Computed values

crystal & symmetry & method & result & observed \\
\hline
Hf$_2$GeO$_6$ & I4$_1$/a, tetragonal & HSE06 hybrid DFT & volume 11 Å³ per atom & - \\
copper monoxide (CuO) & P4$_2$/mmc, tetragonal & r2SCAN meta-GGA & density 6.14 g/cm³; energy above competing phases 9 meV/atom; cohesive energy 4.13 eV/atom & CuO (C2/c): density 6.49 g/cm³, cohesive energy 744.8 kJ/mol (298 K) \\
B2 SrCd & - & r2SCAN meta-GGA & energy of formation -0.3 eV per atom & - \\
lead metagermanate (PbGeO$_3$) & R-3, rhombohedral & DFT (PBE) & density 6.05 g/cm³; energy above competing phases 20 meV/atom; cohesive energy 4.68 eV/atom & PbGeO3 (phase not stated): density 6.54 g/cm³ (single crystal) \\